Simulation summary

* Bi₃Ba (No. 221): PET-OMAD-S (machine-learned potential) volume 32 Å³/atom
* greenockite (CdS), (0001) biaxial strain, ε_∥ = +1.5%, ε_⊥ = 0: MS2 energy relative to the unstrained cell 4.545 meV/atom, mean in-plane stress, positive in tension 1.893 GPa
* ordered In₀.₅Al₀.₅P (No. 115), lattice fixed to that of GaAlP₂: PBE mean electron mass 0.32 m_e
* ordered Ta₀.₅Nb₀.₅C (No. 164): PBEsol lowest optical phonon at the zone centre (negative if imaginary) 81.89 cm⁻¹, resistivity from phonons at 300 K (in the basal plane) 39.30 μΩ cm, resistivity from phonons at 300 K (along c) 22.25 μΩ cm, electron-phonon coupling constant λ 0.673, electrons' mean free path at 300 K 3.790 nm
* zinc blende Sn₀.₅Ge₀.₅, (001) biaxial strain, ε_∥ = +3%, ε_⊥ = 0: GFN1-xTB (tight binding) energy relative to the unstrained cell 20.92 meV/atom, mean in-plane stress, positive in tension 3.698 GPa
* Cu3Au-type Pt₃Ti: PBEsol mean Fermi velocity 2.787 10⁵ m/s, Drude plasma energy (mean over directions) 2.575 eV, resistivity times mean free path, ρλ (mean over directions) 33.41 10⁻¹⁶ Ω m²
* Lu (No. 194): PBEsol (remark: without LO-TO splitting) top optical phonon 127 cm-1
* zinc blende GaP, -1.6% isotropic strain within the (001) plane: PBEsol bulk modulus 92 GPa; vs measured: unstrained GaP (zincblende, F-43m): bulk modulus = 87.4 GPa (EXAFS)